amorphous 2:1:2 indium-gallium-zinc oxide, 14 Ga atoms, melt-quench model no. 3, without defects; r²SCAN (remark: not checked against measurements; a learned potential made the glass); standard deviation over atoms of the initial-state Ga 1s shift: 0.18 eV; lowest initial-state Ga 1s binding-energy shift (relative to their mean): -0.33 eV; highest initial-state Ga 1s binding-energy shift (relative to their mean): 0.34 eV